{"compound": "chalcopyrite CuGaTe₂", "method": "PBE", "a [angstrom]": 6.095, "cell length c [angstrom]": 12.17, "observed": "a = 6.013, c = 11.93 Å (chalcopyrite, 298 K)"}
{"compound": "wurtzite ZnO", "space_group": "P6₃mc", "method": "PBE", "a [angstrom]": 3.279, "cell length c [angstrom]": 5.294, "theoretical density [g cm⁻³]": 5.481, "avg. NN distance rNN [angstrom]": 1.999, "closest atom–atom distance [angstrom]": 1.999, "observed": "a = 3.249, c = 5.205 Å (hexagonal), density 5.6 g/cm³ (zincite, synthetic)"}
{"compound": "HfNbCN", "space_group": "R3m", "system": "tantalum substituting for niobium, 1 out of 7", "method": "r²SCAN", "a [angstrom]": 3.185, "cell length c [angstrom]": 15.72, "mean dopant–neighbour distance over the 6 closest atoms [angstrom]": 2.221, "volume change per atom [%]": -0.066}
{"compound": "Hf₃ZrS₈", "space_group": "P2/m", "method": "PBE+D3(BJ)", "a [angstrom]": 8.493, "b [angstrom]": 3.614, "cell length c [angstrom]": 8.497, "theoretical density [g cm⁻³]": 5.643, "avg. NN distance rNN [angstrom]": 2.541, "cell angle beta (conventional cell) [°]": 94.85}
{"compound": "CuGaW₂O₈", "space_group": "P2", "method": "PBEsol", "a [angstrom]": 4.598, "b [angstrom]": 5.635, "cell length c [angstrom]": 4.923}
{"compound": "Cd₂As₂O₇", "system": "thin (110)-oriented layer, approximately 11 Å thick", "method": "PBEsol", "a [angstrom]": 4.906, "b [angstrom]": 5.734, "avg. NN distance rNN [angstrom]": 1.803, "thickness d from the bottommost to the topmost atom [angstrom]": 10.02}
{"compound": "glaserite-type K₃NaSe₂O₈", "system": "niobium substituting for selenium, 1 out of 6", "method": "r²SCAN", "a [angstrom]": 5.881, "cell length c [angstrom]": 7.544, "mean dopant–neighbour distance over the 4 closest atoms [angstrom]": 1.845, "volume change per atom [%]": 2.317}
{"compound": "anti-La2O3-type Mg₃Sb₂", "method": "PBEsol", "a [angstrom]": 4.555, "cell length c [angstrom]": 7.182, "observed": "a = 4.57, c = 7.22 Å"}
{"compound": "Hf₃As₂S₃", "space_group": "P6̄2m", "method": "PBEsol", "a [angstrom]": 7.103, "cell length c [angstrom]": 3.623, "theoretical density [g cm⁻³]": 8.197, "avg. NN distance rNN [angstrom]": 2.559, "closest atom–atom distance [angstrom]": 2.467}
{"compound": "GeZrO₄", "space_group": "Cmmm", "method": "r²SCAN", "a [angstrom]": 6.529, "b [angstrom]": 6.682, "cell length c [angstrom]": 3.066, "theoretical density [g cm⁻³]": 5.657, "avg. NN distance rNN [angstrom]": 1.938, "closest atom–atom distance [angstrom]": 1.881}
{"compound": "FePt2Hg", "space_group": "P4/mmm", "method": "PBE", "a [angstrom]": 2.879, "cell length c [angstrom]": 7.771, "theoretical density [g cm⁻³]": 16.67, "avg. NN distance rNN [angstrom]": 2.707, "closest atom–atom distance [angstrom]": 2.649}
{"compound": "LiBi", "space_group": "P4/mmm", "method": "PBE", "a [angstrom]": 3.360, "cell length c [angstrom]": 4.264, "theoretical density [g cm⁻³]": 7.448, "avg. NN distance rNN [angstrom]": 3.192, "mean Bi–neighbor distance (12 nearest neighbors) [angstrom]": 3.248, "observed": "a = 3.361, c = 4.247 Å (α, tetragonal), density 7.43 g/cm³ (tetragonal, X-ray)"}
{"compound": "GeS", "space_group": "R3m", "method": "PBEsol", "a [angstrom]": 3.759, "cell length c [angstrom]": 9.404}
{"compound": "GaF3", "space_group": "R-3c", "method": "PBE", "a [angstrom]": 5.089, "cell length c [angstrom]": 13.38, "observed": "a = 5, c = 12.97 Å (VF3 type)"}
{"compound": "TiCoPt₂Al₂", "space_group": "Amm2", "method": "PBE", "a [angstrom]": 3.960, "b [angstrom]": 3.884, "cell length c [angstrom]": 11.15}
{"compound": "ZrTiN2O", "space_group": "Cc", "method": "PBE", "a [angstrom]": 9.089, "b [angstrom]": 5.415, "cell length c [angstrom]": 5.755, "theoretical density [g cm⁻³]": 5.158, "avg. NN distance rNN [angstrom]": 1.966, "cell angle beta (conventional cell) [°]": 123.6}
{"compound": "wurtzite SiGe", "method": "PBE", "a [angstrom]": 3.943, "cell length c [angstrom]": 6.511, "theoretical density [g cm⁻³]": 3.815, "avg. NN distance rNN [angstrom]": 2.419, "shortest distance between non-H atoms [angstrom]": 2.419}
{"compound": "InAs", "space_group": "I4̄m2", "system": "sulfur substituting for arsenic, biaxial ε∥ = -1% on (001), 25% S", "method": "PBE", "a [angstrom]": 4.322, "cell length c [angstrom]": 6.361, "mean dopant–neighbour distance over the 4 closest atoms [angstrom]": 2.681, "volume change per atom [%]": 1.413}
{"compound": "W₂MoS₆", "space_group": "Cm", "method": "PBE+D3(BJ)", "a [angstrom]": 12.17, "b [angstrom]": 3.155, "cell length c [angstrom]": 9.451, "theoretical density [g cm⁻³]": 6.998, "avg. NN distance rNN [angstrom]": 2.403, "cell angle beta (conventional cell) [°]": 120.9}
{"compound": "TiPdSi₂", "space_group": "Pmn2₁", "method": "PBEsol", "a [angstrom]": 3.910, "b [angstrom]": 5.723, "cell length c [angstrom]": 5.042, "theoretical density [g cm⁻³]": 6.194, "avg. NN distance rNN [angstrom]": 2.529, "closest atom–atom distance [angstrom]": 2.508}
{"compound": "Sn₄S₇Se", "space_group": "Pm", "method": "PBE+D3(BJ)", "a [angstrom]": 5.838, "b [angstrom]": 7.377, "cell length c [angstrom]": 6.387, "theoretical density [g cm⁻³]": 4.698, "avg. NN distance rNN [angstrom]": 2.588, "cell angle beta (conventional cell) [°]": 90.01}
{"compound": "chalcopyrite AgGaSe₂", "system": "antimony substituting for selenium, 6.25% Sb-doped", "method": "PBEsol", "a [angstrom]": 5.939, "cell length c [angstrom]": 11.23, "mean dopant–neighbour distance over the 4 closest atoms [angstrom]": 2.635, "volume change per atom [%]": 1.143}
{"compound": "PdIn", "space_group": "Pm3̄m", "method": "PBEsol", "a [angstrom]": 3.244, "theoretical density [g cm⁻³]": 10.76, "avg. NN distance rNN [angstrom]": 2.809, "closest atom–atom distance [angstrom]": 2.809, "observed": "a = 3.249 Å (B2)"}
{"compound": "Ni₂TlS₂", "space_group": "I4/mmm", "system": "selenium substituting for sulfur, 1 out of 10", "method": "PBEsol", "a [angstrom]": 3.723, "cell length c [angstrom]": 12.62, "mean dopant–neighbour distance over the 4 closest atoms [angstrom]": 2.377, "volume change per atom [%]": 1.014}
{"compound": "Cd2HgTe3", "space_group": "Pm", "system": "Zn substituting for Cd (site 4 of 4), 1 in 8", "method": "r²SCAN", "a [angstrom]": 7.989, "b [angstrom]": 4.619, "cell length c [angstrom]": 11.30, "mean dopant–neighbour distance over the 4 closest atoms [angstrom]": 2.688, "volume change per atom [%]": -1.705}
{"compound": "RbMgBO₃", "space_group": "P6₃/mmc", "system": "zinc substituting for boron, 1 out of 6", "method": "r²SCAN", "a [angstrom]": 5.437, "cell length c [angstrom]": 5.708, "mean dopant–neighbour distance over the 3 closest atoms [angstrom]": 1.843, "volume change per atom [%]": 4.893}
{"compound": "PbSi₅C₆", "space_group": "P3m1", "system": "aluminum substituting for silicon (site 1 of 5), 1 out of 15", "method": "PBEsol", "a [angstrom]": 3.180, "cell length c [angstrom]": 15.86, "mean dopant–neighbour distance over the 4 closest atoms [angstrom]": 2.027, "volume change per atom [%]": 0.487}
{"compound": "TiNbSe₂Te₂", "space_group": "Pm", "method": "PBE+D3(BJ)", "a [angstrom]": 6.157, "b [angstrom]": 3.558, "cell length c [angstrom]": 6.318}
{"compound": "ε-Hf₃N₂", "method": "PBE", "a [angstrom]": 3.218, "cell length c [angstrom]": 23.34, "observed": "a = 3.206, c = 23.26 Å (ε, X-ray powder diffraction)"}
{"compound": "NbMoS₂Se₂", "space_group": "P3m1", "system": "chlorine substituting for selenium (next to 3 Mo), 1 out of 8", "method": "PBE+D3(BJ)", "a [angstrom]": 3.276, "cell length c [angstrom]": 12.15, "mean dopant–neighbour distance over the 3 closest atoms [angstrom]": 2.474, "volume change per atom [%]": -1.531}
{"compound": "GaAlPAs", "space_group": "Pmm2", "system": "indium substituting for aluminum, 1 out of 8", "method": "r²SCAN", "a [angstrom]": 3.951, "b [angstrom]": 3.954, "cell length c [angstrom]": 5.592, "mean dopant–neighbour distance over the 4 closest atoms [angstrom]": 2.557, "volume change per atom [%]": 1.340}
{"compound": "SnSi3", "space_group": "Pmma", "method": "r²SCAN", "a [angstrom]": 3.990, "b [angstrom]": 8.128, "cell length c [angstrom]": 5.708}